Calculated properties

Task: estimate the TASK on r2SCAN geometries result for AlP (F-43m) with Zn on 3.12% of the Al sites (7.6×10²⁰ cm⁻³) (periodic array of neutral dopants, at the undoped r2SCAN lattice, no spin-orbit coupling) (remark: the same calculation in HSE06 missed its lab check).
Answer: theoretical Eg(doped) − Eg(undoped), taken between host-like band edges -0.062 eV

Q: What does r2SCAN give for Nb-doped InGaZnO₄ (R3m, 6.25% of In sites, 7.7×10²⁰ cm⁻³) (Ga and Zn in separate layers, periodic neutral dopants, undoped r2SCAN lattice, site symmetry 3m, no SOC) (remark: the same calculation in HSE06 missed its lab check; another form is close in energy, and other methods may prefer it; its carriers are neither clearly free nor bound)?
A: The theoretical Eg(doped) − Eg(undoped), taken between host-like band edges is 0.016 eV.

Task: estimate the TASK on r2SCAN+rVV10 geometries result for Re-doped 2H-MoTe₂ (P63/mmc) with 3.12% of Mo sites substituted (4.1×10²⁰ cm⁻³) (3D bulk layered phase, charge-neutral ordered dopants, undoped r2SCAN+rVV10 cell, mm2 dopant site, no spin-orbit) (remark: not checked against measurements; another form is close in energy, and other methods may prefer it; other states lie between the host-like edges).
Answer: theoretical Eg(doped) − Eg(undoped), taken between host-like band edges -0.014 eV

Task: estimate the r2SCAN result for the F-43m phase of InP with Ca-for-In substitution at 6.25% of the In positions (doping level 1.2×10²¹ cm⁻³) (ordered doping with neutral centers, lattice parameters constrained to undoped r2SCAN+rVV10 values, excluding spin-orbit coupling) (remark: the same calculation in HSE06 missed its lab check).
Answer: theoretical Eg(doped) − Eg(undoped), taken between host-like band edges 0.163 eV

Q: What does TASK on r2SCAN geometries give for GaAlAs2 (P-4m2) with Si on 12.5% of the Ga sites (1.4×10²¹ cm⁻³) (ordered alloy, periodic array of neutral dopants, at the undoped r2SCAN lattice, no spin-orbit coupling) (remark: the same calculation in HSE06 missed its lab check)?
A: The theoretical Eg(doped) − Eg(undoped), taken between host-like band edges is -0.116 eV.

Q: What does LAK on r2SCAN+rVV10 geometries give for Te-doped 2H-WS₂ (P63/mmc) with 2.08% of S sites substituted (7.7×10²⁰ cm⁻³) (layered bulk, periodic dopants (q = 0), undoped r2SCAN+rVV10 cell, w/o SOC) (remark: the same calculation in HSE06 missed its lab check)?
A: The theoretical Eg(doped) − Eg(undoped), taken between host-like band edges is -0.034 eV.

Task: estimate the LAK on r2SCAN+rVV10 geometries result for Br-doped 2H-MoS₂ (P63/mmc) with 2.08% of S sites substituted (7.7×10²⁰ cm⁻³) (bulk, supercell with neutral dopants, fixed undoped r2SCAN+rVV10 lattice, Wyckoff site symmetry 3m, spin-orbit coupling omitted) (remark: not checked against measurements; another form is close in energy, and other methods may prefer it).
Answer: theoretical Eg(doped) − Eg(undoped), taken between host-like band edges -0.048 eV

Task: estimate the r2SCAN result for SiGe (F-43m) with Zn replacing 1.56% of the Ge atoms (3.7×10²⁰ cm⁻³) (ordered alloy, periodic dopants in charge state q = 0, undoped lattice parameters from r2SCAN, w/o SOC) (remark: the same calculation in HSE06 missed its lab check).
Answer: theoretical Eg(doped) − Eg(undoped), taken between host-like band edges -0.131 eV

Q: What does r2SCAN on r2SCAN+rVV10 geometries give for Re-doped 2H-MoS₂ (P63/mmc) with 3.12% of Mo sites substituted (5.8×10²⁰ cm⁻³) (layered bulk, periodic dopants (q = 0), undoped r2SCAN+rVV10 cell, w/o SOC) (remark: the same calculation in HSE06 missed its lab check)?
A: The theoretical Eg(doped) − Eg(undoped), taken between host-like band edges is -0.005 eV.

Q: What does r2SCAN give for Al_Cd-doped wurtzite CdSe (P63mc, 2.78% of Cd sites, 4.9×10²⁰ cm⁻³) (ordered doping with neutral centers, lattice parameters constrained to undoped r2SCAN+rVV10 values, excluding spin-orbit coupling) (remark: the same calculation in HSE06 missed its lab check)?
A: The theoretical Eg(doped) − Eg(undoped), taken between host-like band edges is -0.023 eV.

Task: estimate the LAK on r2SCAN geometries result for cubic SrTiO3 (Pm-3m) with F on 2.08% of the O sites (1.0×10²¹ cm⁻³) (periodic array of neutral dopants, at the undoped r2SCAN lattice, no spin-orbit coupling) (remark: the same calculation in HSE06 missed its lab check; forms that distort the whole host were lower).
Answer: theoretical Eg(doped) − Eg(undoped), taken between host-like band edges 0.135 eV

Q: What does LAK on r2SCAN geometries give for diamond-structure Ge (Fd-3m) in which S replaces 1.56% of the atoms (N_S = 6.8×10²⁰ cm⁻³) (non-SOC calculation, ordered array of neutral impurities, host at its undoped r2SCAN lattice constants, conduction band edge defined at L) (remark: not checked against measurements; its carriers are neither clearly free nor bound)?
A: The theoretical Eg(doped) − Eg(undoped), taken between host-like band edges is -0.023 eV.

Q: What does LAK on r2SCAN geometries give for CdTe (F-43m) with Al replacing 3.12% of the Cd atoms (4.5×10²⁰ cm⁻³) (ordered doping with neutral centers, lattice parameters constrained to undoped r2SCAN+rVV10 values, excluding spin-orbit coupling) (remark: the same calculation in HSE06 missed its lab check)?
A: The theoretical Eg(doped) − Eg(undoped), taken between host-like band edges is -0.023 eV.

Q: What does LAK on r2SCAN geometries give for the F-43m phase of AlSb with Cd-for-Al substitution at 6.25% of the Al positions (doping level 1.1×10²¹ cm⁻³) (ordered doping with neutral centers, lattice parameters constrained to undoped r2SCAN+rVV10 values, excluding spin-orbit coupling) (remark: the same calculation in HSE06 missed its lab check)?
A: The theoretical Eg(doped) − Eg(undoped), taken between host-like band edges is -0.092 eV.

Task: estimate the LAK on r2SCAN geometries result for Si3Ge (P-4m2) with Pb on 12.5% of the Ge sites (1.5×10²¹ cm⁻³) (ordered alloy, periodic array of neutral dopants, at the undoped r2SCAN lattice, no spin-orbit coupling) (remark: the same calculation in HSE06 missed its lab check).
Answer: theoretical Eg(doped) − Eg(undoped), taken between host-like band edges -0.235 eV

Q: What does LAK on r2SCAN geometries give for GaSb (F-43m) with Sn on 3.12% of the Sb sites (5.5×10²⁰ cm⁻³) (periodic array of neutral dopants, at the undoped r2SCAN+rVV10 lattice, no spin-orbit coupling) (remark: the same calculation in HSE06 missed its lab check)?
A: The theoretical Eg(doped) − Eg(undoped), taken between host-like band edges is -0.033 eV.

Q: What does LAK on r2SCAN geometries give for MgZnO₂ in space group Pmc2₁ with 1.56% H substitution on the O sublattice, 6.6×10²⁰ cm⁻³ (ordered alloy, periodic array of neutral dopants, site beside 2 Mg and 2 Zn, at the undoped r2SCAN lattice, site symmetry m, no spin-orbit coupling) (remark: the same calculation in HSE06 missed its lab check; another form is close in energy, and other methods may prefer it)?
A: The theoretical Eg(doped) − Eg(undoped), taken between host-like band edges is 0.100 eV.

Q: What does r2SCAN on r2SCAN+rVV10 geometries give for Nb-doped 2H-MoS₂ (P63/mmc) with 3.12% of Mo sites substituted (5.8×10²⁰ cm⁻³) (layered bulk, periodic dopants (q = 0), undoped r2SCAN+rVV10 cell, w/o SOC) (remark: the same calculation in HSE06 missed its lab check)?
A: The theoretical Eg(doped) − Eg(undoped), taken between host-like band edges is -0.033 eV.

Task: estimate the TASK on r2SCAN geometries result for MgZnO₂ in space group Pmc2₁ with 3.12% Si substitution on the Mg sublattice, 6.6×10²⁰ cm⁻³ (ordered alloy, periodic dopants in charge state q = 0, undoped lattice parameters from r2SCAN, w/o SOC) (remark: the same calculation in HSE06 missed its lab check).
Answer: theoretical Eg(doped) − Eg(undoped), taken between host-like band edges -0.182 eV

Task: estimate the r2SCAN result for Br:CdSe in the wurtzite (P6₃mc) phase at [Br] = 1.1×10²¹ cm⁻³ (6.25% of the Se sites) (ordered doping with neutral centers, lattice parameters constrained to undoped r2SCAN+rVV10 values, excluding spin-orbit coupling) (remark: the same calculation in HSE06 missed its lab check).
Answer: theoretical Eg(doped) − Eg(undoped), taken between host-like band edges -0.064 eV

Q: What does LAK on r2SCAN geometries give for 4H-SiC:V (P63mc, [V] = 1.3×10²¹ cm⁻³, 2.78% of C sites) (ordered neutral dopants, h site next to 4 Si, undoped-host r2SCAN lattice, site symmetry Cs, no SOC) (remark: not checked against measurements; another form is close in energy, and other methods may prefer it; other states lie between the host-like edges)?
A: The theoretical Eg(doped) − Eg(undoped), taken between host-like band edges is 0.019 eV.

Q: What does TASK on r2SCAN geometries give for ZnO (P63mc) with V on 1.39% of the Zn sites (5.9×10²⁰ cm⁻³) (periodic array of neutral dopants, at the undoped r2SCAN lattice, no spin-orbit coupling) (remark: the same calculation in HSE06 missed its lab check)?
A: The theoretical Eg(doped) − Eg(undoped), taken between host-like band edges is 0.010 eV.

Q: What does r2SCAN give for ZnO (P63mc) with Ti on 6.25% of the Zn sites (2.6×10²¹ cm⁻³) (periodic array of neutral dopants, at the undoped r2SCAN lattice, site symmetry m, no spin-orbit coupling) (remark: the same calculation in HSE06 missed its lab check; another form is close in energy, and other methods may prefer it)?
A: The theoretical Eg(doped) − Eg(undoped), taken between host-like band edges is 0.028 eV.

Task: estimate the TASK on r2SCAN geometries result for Br_Se-doped wurtzite CdSe (P63mc, 2.78% of Se sites, 4.9×10²⁰ cm⁻³) (ordered doping with neutral centers, lattice parameters constrained to undoped r2SCAN+rVV10 values, excluding spin-orbit coupling) (remark: the same calculation in HSE06 missed its lab check).
Answer: theoretical Eg(doped) − Eg(undoped), taken between host-like band edges -0.038 eV